W<sub>2</sub>Si<sub>3</sub> (C2/m, #12)
functional: r2SCAN meta-GGA
mean distance from the Si site to its first shell of neighbours: 2.577 Å

V2FeGa (Ama2)
functional: RPA@r2SCAN
formation energy: -0.24 eV/atom

Cd3Hg2Zn3S8 (P3m1)
functional: r2SCANh
calculated smallest direct gap: 1.573 eV

Cr2N (I41/amd)
functional: HISS
density of states within about 0.2 eV of the Fermi level: 0.569 states/eV per atom

Pt6Mn5Al (C2/m)
functional: DFT (PBEsol)
remark: not the ground state
lowest optical phonon at the zone centre (negative if imaginary): 60.70 cm⁻¹

Co<sub>3</sub>Al<sub>4</sub> (I4/mmm, #139), +1.5% (001) biaxial strain
functional: DFT (PBEsol)
strain normal to the (001) plane: -1.674 %

Zr<sub>2</sub>MnCu (Immm, #71), +1.5% (001) biaxial strain
functional: r2SCAN meta-GGA
volume: 16.9 Å³/atom

TiTaFeNi (F-43m)
functional: DFT (PBEsol)
lowest optical phonon at the zone centre (negative if imaginary): 121.3 cm⁻¹

C<sub>3</sub>HClTe<sub>3</sub> (P2<sub>1</sub>/c, #14), under 2 GPa pressure
functional: DSH
calculated band gap: 1.48 eV

BePbPSb (Cc, #9)
functional: HSE06 hybrid DFT
lowest optical phonon at the zone centre (negative if imaginary): 56.53 cm⁻¹

Ca<sub>4</sub>AsS<sub>2</sub>Cl (I4/mmm, #139)
functional: HSE06 hybrid DFT
calculated band gap: 2.28 eV

TaAu2 (Immm)
functional: LAK
remark: doubtful: it includes the strain energy of another functional's geometry
formation energy: 0.10 eV/atom